Computed values

Compound & Space group & System & Theory & Remark & Result & observed \\
\hline
monoclinic ZrO2 & P21/c & (001) surface, 10.6 Å film & CHGNet 0.3.0 (machine-learned potential) & - & surface energy 0.99 J/m² & ZrO2 (monoclinic, P21/c): mean surface energy 1.9 J/m² (surface enthalpy, derived from experimental data) \\
orthorhombic titanium monosilicide & Cmmm & tungsten at the titanium position, 1-in-16 replacement & PBEsol & - & density of states within about 0.4 eV of the Fermi level 0.601 states/eV per atom & - \\
monoclinic Ti$_{2}$BC & P2$_{1}$/m & - & r2SCAN & - & formation energy -0.88 eV per atom & - \\
VSnS2Se2 & - & sheet & PBE & - & lattice constant a 3.471 Å; lattice constant b 6.509 Å; mean distance to the nearest neighbour 2.484 Å; height between the outermost atoms 3.261 Å; mean distance from Sn to its 6 nearest neighbours 2.688 Å & - \\
rhombohedral CSi$_{3}$(11$\bar{2}$0) surface & R3m & film 6.6 angstroms in thickness & PET-MAD-S 1.6 (machine-learned potential) & - & surface energy 1.05 J/m² & - \\
orthorhombic Cd$_{2}$Zn$_{2}$SnGeO$_{8}$ & Pmm2 & - & PW91 & doubtful: it includes the strain energy of another functional's geometry & energy of mixing from CdZnSnO4 and CdZnGeO4 in the Pmma structure 7.029 meV/atom & - \\
tetragonal Hf$_{2}$Ti$_{3}$N$_{5}$ & I4/mmm & neutral nitrogen-site vacancy (next to 5 Hf and 1 Ti), 50-atom supercell, elemental reference states & r2SCAN & doubtful & formation energy 3.53 eV & - \\
orthorhombic niobium(V) oxide & Pmmn & - & PBEsol & - & lattice constant a 3.821 Å; lattice constant b 12.89 Å; lattice constant c 3.952 Å; density 4.534 g/cm³; mean distance to the nearest neighbour 1.861 Å; shortest distance between two atoms 1.788 Å & Nb2O5 (phase not stated): density 4.55 g/cm³ \\